Simulation summary

Calculations on GeMn3S7 in No. 1 with r2SCAN+rVV10 shifted to the HSE06 gap yield a refractive index at 41° from [001] at a wavelength of 589 nm of 3.15, a refractive index n at 27° from [100] (λ = 589 nm) of 3.65 and a principal refractive index at 589 nm (27° from b) of 4.30.

With r2SCAN+rVV10 shifted to the HSE06 gap, we obtain for C15H18FeLiN in P-1 a refractive index at 34° from [001] at a wavelength of 589 nm of 1.74, a principal refractive index at 589 nm (19° from b) of 1.75 and a refractive index n at 30° from [100] (λ = 589 nm) of 1.86.

Calculations on As2CeMnO8 in No. 119 with r2SCAN+U shifted to the HSE06 gap yield an ordinary index no at 589 nm (E ⊥ c) of 2.05 and a nc(589 nm) of 2.17.

With r2SCAN shifted to the HSE06 gap, we obtain for As2CeK2O6 in No. 164 an ordinary index no at 589 nm (E ⊥ c) of 2.00 and a nc(589 nm) of 1.82.

With r2SCAN+rVV10 shifted to the HSE06 gap, we obtain for Ce2LaRb3Te6 in No. 12 a refractive index at 589 nm normal to the ab plane of 2.24, a nb(589 nm) of 2.39 and an index of refraction along a at a wavelength of 589 nm of 2.39.

With r2SCAN+U+rVV10 shifted to the HSE06 gap, we obtain for Cs3NaCr2Br9 in P-3m1 an ordinary index no at 589 nm (E ⊥ c) of 2.10 and a nc(589 nm) of 1.93.

With r2SCAN+rVV10 shifted to the HSE06 gap, we obtain for CuO8Tc2 in No. 2 a principal refractive index at 589 nm (44° from b) of 2.08, a refractive index at 44° from [001] at a wavelength of 589 nm of 2.14 and a refractive index n at 9° from [100] (λ = 589 nm) of 2.18.

With r2SCAN+rVV10 shifted to the HSE06 gap, we obtain for C4H18B2P2 in No. 14 a refractive index n at 46° from [100] (λ = 589 nm) of 1.67, a refractive index at 17° from [001] at a wavelength of 589 nm of 1.68 and a nb(589 nm) of 1.70.

With r2SCAN+rVV10 shifted to the HSE06 gap, we obtain for BaTe5U2 in No. 140 an ordinary index no at 589 nm (E ⊥ c) of 3.28 and a nc(589 nm) of 3.70.

Calculations on C20H12Br2N2 in No. 2 with r2SCAN+rVV10 shifted to the HSE06 gap yield a refractive index at 31° from [001] at a wavelength of 589 nm of 1.67, a refractive index n at 54° from [100] (λ = 589 nm) of 2.04 and a principal refractive index at 589 nm (32° from b) of 2.35.

With r2SCAN+rVV10 shifted to the HSE06 gap, we obtain for Tl3TbTm2Se6 in C2/m a nb(589 nm) of 2.94, an index of refraction along a at a wavelength of 589 nm of 2.94 and a refractive index at 589 nm normal to the ab plane of 3.08.

With r2SCAN+rVV10 shifted to the HSE06 gap, we obtain for Br8Ge3Mg in No. 166 an ordinary index no at 589 nm (E ⊥ c) of 2.45 and a nc(589 nm) of 2.34.

Calculations on AlCuSeTe in No. 9 with r2SCAN shifted to the HSE06 gap yield a nb(589 nm) of 2.97, an index of refraction along a at a wavelength of 589 nm of 2.97 and a refractive index at 589 nm normal to the ab plane of 2.99.

With r2SCAN shifted to the HSE06 gap, we obtain for Na3LiTi2O6 in C2/m a refractive index at 589 nm normal to the ab plane of 1.93, a nb(589 nm) of 2.07 and an index of refraction along a at a wavelength of 589 nm of 2.08.

With r2SCAN+rVV10 shifted to the HSE06 gap, we obtain for KSbZn in No. 194 an ordinary index no at 589 nm (E ⊥ c) of 3.64 and a nc(589 nm) of 2.59.

Calculations on CrLaMg2N4 in No. 31 with r2SCAN shifted to the HSE06 gap yield an index of refraction along a at a wavelength of 589 nm of 3.45, a nb(589 nm) of 2.66 and a nc(589 nm) of 3.31.